DFT results

With DFT (r2SCAN), we obtain for EuRe2B6 (Immm, no. 71) a total magnetic moment per atom of 0.71 Bohr magnetons per atom.
Calculations on NiMnI2 (R3m, no. 160) with r²SCAN+rVV10 yield a ρ of 5.49 g/cm3, a decomposition energy (negative if stable) of 311 meV per atom and an atomization energy per atom of 3.12 eV per atom.
With DFT (r2SCAN), we obtain for V3BN (Cmcm, no. 63) a ρ of 6.02 g/cm3, a decomposition energy (negative if stable) of 26 meV per atom, an atomization energy per atom of 6.00 eV per atom and a total density of states (TDOS) at EF of 0.48 per eV per atom.
Calculations on LiBaSrAlO4 (Cmc2_1, no. 36) with DFT (PBE) yield a volume per atom of 14.6 Å^3/atom.
Calculations on Au4InBi (F-43m, no. 216) with DFT (r2SCAN) yield a ρ of 14.70 g/cm3, a decomposition energy (negative if stable) of 81 meV per atom, an atomization energy per atom of 3.08 eV per atom and a total density of states (TDOS) at EF of 0.32 per eV per atom.
Calculations on LiLaMn2O6 (Pmc21) with DFT (r2SCAN) yield a ρ of 5.59 g/cm3, a decomposition energy (negative if stable) of 89 meV per atom and an atomization energy per atom of 5.38 eV per atom.
With DFT (r2SCAN), we obtain for K2ZnSiTe4 (C2, no. 5) a volume per atom of 36.2 Å^3/atom.
With hybrid DFT (HSE06), we obtain for CdZn(OH)4 (P2_1, no. 4) a calculated minimum direct band gap of 3.77 eV.
Calculations on Cu13Ti5Se16 (I-42m, no. 121) with r²SCAN+rVV10 yield a formation energy from the elements of -0.64 eV per atom.
Calculations on K3O(NO2) (I4cm) with DFT (PBE) yield a total magnetic moment per atom of 0.00 Bohr magnetons per atom.
Calculations on KCr5S8 (C2/m) with DFT (r2SCAN) yield a maximum local magnetic moment of 2.73 Bohr magnetons, a magnetisation μ0M of 0.00 T and an energy by which FM order is favored over the best competing order of -12 meV per magnetic atom.
With r²SCAN+rVV10, we obtain for K3AgCr2O8 (P-3m1, no. 164) a bulk modulus of 43 GPa.
With DFT (r2SCAN), we obtain for Cu3PaS4 (P-43m) a calculated bandgap of 0.53 eV.
With hybrid DFT (HSE06), we obtain for Na3AuS2 (R-3c) a calculated minimum direct band gap of 3.99 eV.
With DFT (PBE), we obtain for Ti2CO (R-3m, no. 166) a total magnetic moment per atom of 0.00 Bohr magnetons per atom.
With HSE06+D3, we obtain for HgAu2Se2 (C2/m) a calculated bandgap of 0.55 eV.